Simulation summary

Th2Ni2I in P63/mmc, No. 194 by PBEsol, fully quasi-harmonic → mean linear thermal expansion at 300 K in the full quasi-harmonic approximation by PBEsol 10.7 10⁻⁶/K
RbFe2F6 in Imm2, No. 44 by r²SCAN+U → largest atomic moment 4.07 μB, magnetisation 0.09 T, lead of parallel spins over the best other order -81.7 meV per magnetic atom
CsRb2Au(N3)2 in P4/nbm by r²SCAN+rVV10 → energy of formation -0.23 eV/atom
ScIr3C in Pm-3m by DFT (r2SCAN) → energy of formation -0.27 eV/atom
RbIrF7 in P312, No. 149 by DFT (r2SCAN) → volume 16.5 Å³/atom
LiSO3F in P1, No. 1 by hybrid DFT (HSE06) → calculated least direct gap 7.66 eV
CsCr5Se8 in Immm, No. 71 by DFT (r2SCAN) → largest atomic moment 2.94 μB, magnetisation 0.00 T, lead of parallel spins over the best other order -3 meV per magnetic atom
UMgSn in I4/mmm by DFT (PBE) → volume 25.6 Å³/atom
LuCoGe3 in Cmmm, No. 65 by DFT (r2SCAN) → density 8.67 g/cm³, energy above competing phases 19 meV/atom, cohesive energy 4.57 eV/atom, states at Fermi level 0.50 per eV per atom
Rb2SiTe3 in C2/m by DFT (r2SCAN) → volume 42.1 Å³/atom
SrRhCu4 in Cmmm, No. 65 by DFT (r2SCAN) → density 7.79 g/cm³, energy above competing phases -43 meV/atom, cohesive energy 3.95 eV/atom, states at Fermi level 0.30 per eV per atom
rock-salt CsH in Fm-3m by r²SCAN+rVV10 → net moment 0.00 μB/atom
spinel Co3O4, double counting: following, kelvin: 600 by PBEsol+DMFT at 600 K, paramagnetic → paramagnet's largest lasting local moment along one axis by DMFT 4.8 μB, largest instantaneous local moment along one axis by DMFT 4.82 μB
Li2CdSi in F-43m, No. 216 by DFT (r2SCAN) → net moment 0.00 μB/atom
Sr3I2Cl4 in R-3m by r²SCAN+rVV10 → calculated least direct gap 4.77 eV
CoO(OH) in P212121, No. 19 by DFT (r2SCAN) → density 5.62 g/cm³, energy above competing phases 15 meV/atom, cohesive energy 4.42 eV/atom; vs measured: CoO(OH) (R-3m): density 4.72 g/cm³
LuAgMgTe3 in R3m by DFT (r2SCAN) → net moment 0.00 μB/atom
HfNI in R-3m, No. 166 by HSE06 with spin-orbit coupling → calculated band gap 1.32 eV
Zr6Os7Si5 in P-62m by DFT (PBE) → calculated band gap 0.00 eV
CH3O2N3S in P-1, No. 2 by r²SCAN+D4 → density 1.80 g/cm³, energy above competing phases 426 meV/atom
LiMn2VS4 in I-42m, No. 121 by DFT (PBE) → volume 20.4 Å³/atom
Rb2SiAs2 in Ibam, No. 72 by DFT (PBE) → density 3.46 g/cm³, energy above competing phases -102 meV/atom, cohesive energy 2.86 eV/atom
Cs4RaU3O12 in Fmm2, No. 42 by DFT (r2SCAN) → density 6.55 g/cm³, energy above competing phases 52 meV/atom, cohesive energy 5.69 eV/atom
Tl4Sb2Te5 in R-3m, No. 166 by r²SCAN+rVV10 → shear modulus 17.6 GPa, Young's modulus 43.8 GPa
cubic perovskite KVF3, start: r²SCAN by spin-polarised G0W0@r²SCAN → margin from the conduction edge up to the lowest empty d level by G0W0 from r2SCAN 2.03 eV
NaAl(PO4)F in C2/c, No. 15 by DFT (r2SCAN) → energy of formation -2.96 eV/atom
TaVRu2 in P4/mmm, No. 123 by DFT (PBE) → volume 14.9 Å³/atom
SrRh6Bi4 in P-6m2, No. 187 by DFT (r2SCAN) → volume 20.0 Å³/atom
SnBiAsTe in P3m1 by r²SCAN+rVV10 → volume 31.6 Å³/atom
Cu2SbTe in P21/c, No. 14 by DFT (r2SCAN) → density 6.57 g/cm³, energy above competing phases 26 meV/atom, cohesive energy 3.19 eV/atom, states at Fermi level 0.142 per eV per atom
Mo2CoP2 in Pnma, No. 62 by DFT (r2SCAN) → net moment 0.00 μB/atom
Co2VGa in Fm-3m by DFT (r2SCAN) → lowest optical vibration at Γ 226 cm⁻¹, highest vibration at Γ, without the longitudinal shift 246 cm⁻¹